First-principles data

- surface step RuOF$_{4}$* + Si* → RuOF$_{3}$* + SiF* on an Ru(0001) slab carrying 11.8 preadsorbed Si atoms per nm², periodic surface cell of 1.02 square nanometres: r2SCAN+rVV10//rev-vdW-DF2 (remark: the same calculation in rev-vdW-DF2 missed its lab check on clean surfaces' barriers; the layer has a lower arrangement that the search missed; the barrier may be too high, as the path starts above the reactants' lowest state; the surface itself rearranges; the layer rearranges into a higher form than its reference, and a lower one may exist; only an estimate, as no saddle converged) change in transition-state energy from the clean surface, with both energies relative to the gas -1.28 eV